DFT results

[DFT (PBEsol)] Tl₂RuCl₂Br₄ (space group C2/m, no. 12): mean density of states in a window of roughly ±0.2 eV centred on EF = 0.539 states/eV per atom, spin polarization around the Fermi energy = -91.38 %, largest on-site spin moment = 1.200 μB
[DFT-LDA] Rh₃Al(100) slab (space group I4/mmm, no. 139), 5.7-Å-thick slab: mean density of states in a window of roughly ±0.2 eV centred on EF = 1.201 states/eV per atom